DFT results

WRh intermetallic (P4/mmm), (110) face, 7.7 Å slab by WC => work function Φ 4.4 eV
strontium copper arsenide SrCu2As2, thin film exposing the (100) face, film thickness ~11 Å, plane indexed on the ordered lattice, Ni replacing the outermost Cu atoms by HISS => work function Φ 4.3 eV
Mg2Y3In intermetallic (P4/mmm), (110) face, 10.6 Å slab by AM05 => work function Φ 3.1 eV
Sr5Mg4Zn intermetallic (P4/mmm), (101) face, 4.0 Å slab by DFT (r2SCAN) => work function Φ 2.9 eV
Hf4IrAu (P4/mmm), (110) surface, 6.8 Å film by r2SCAN+D3(BJ) => work function Φ 3.9 eV
Pt3Sn intermetallic (P63/mmc), (10-10) face, 9.8 Å slab by hybrid DFT (HSE06) (remark: doubtful) => work function Φ 4.6 eV
SrAuAg2 intermetallic (R3m), (11-20) face, 4.7 Å slab by hybrid DFT (HSE06) => work function Φ 3.9 eV
TiV2Ir (Ama2), (110) surface, 3.9 Å film by DFT (r2SCAN) => work function Φ 3.8 eV
MoAl4 intermetallic (I4/m), (100) face, 6.5 Å slab by DFT (PBEsol) => work function Φ 4.6 eV
thorium monoantimonide, thin film exposing the (110) face, ≈11 Å thick, Th → Gd substitution at the outermost Th sites by PBEsol+SOC => work function Φ 3.9 eV
CoNi3Cu2 (P3m1), (11-20) surface, 3.7 Å film by DFT (r2SCAN) => work function Φ 4.3 eV
Mg2Lu Laves phase(10-10) surface, 10.2 Å slab by DFT (PBEsol) => work function Φ 3.5 eV
tungsten chromium oxide WCrO4 (Cmmm), (010) face, 10.0 Å slab by HSE03 (remark: not the ground state; doubtful: this k-mesh is coarse for a metal) => work function Φ 4.6 eV
Sc4C2F3, P atom occupying a C lattice site (P_{C}) in a sheet, 1 of 8 replaced by DFT-LDA (remark: doubtful) => work function Φ 4.3 eV
magnesium zinc aluminum germanide Mg3ZnAl3Ge2 (P-62m), (10-10) face, 5.8 Å slab by r2SCAN-L => work function Φ 4.2 eV
scandium manganese germanide ScMnGe (P-62m), (10-10) face, 11.3 Å slab by hybrid DFT (HSE06) (remark: doubtful) => work function Φ 3.3 eV
HfTi5In6 intermetallic (Immm), (001) face, 12.6 Å slab by hybrid DFT (HSE06) => work function Φ 4.2 eV
RuIr3 intermetallic (Pm-3m), (111) face, 4.4 Å slab by r2SCAN+SOC => work function Φ 5.3 eV
ZrPo(10-10) surface (P63/mmc), 6.5 Å slab by r2SCAN+SOC => work function Φ 3.6 eV
ScZn2 intermetallic (P63/mmc), (10-10) face, 9.0 Å slab by hybrid DFT (HSE06) => work function Φ 3.4 eV
RhBi2 (P21/c), (001) surface, 12.3 Å film by hybrid DFT (HSE06) => work function Φ 4.3 eV
AlSn4 intermetallic, thin film exposing the (001) face, ≈13 Å thick, Sn → Ge substitution at the outermost Sn sites by DFT (r2SCAN) => work function Φ 4.4 eV
FeBi2 (I4/mcm), (101) surface, 8.7 Å film by DFT (r2SCAN) => work function Φ 4.0 eV
Ag2CuAl intermetallic (P4mm), (110) face, 6.4 Å slab by DFT (PBEsol) => work function Φ 4.5 eV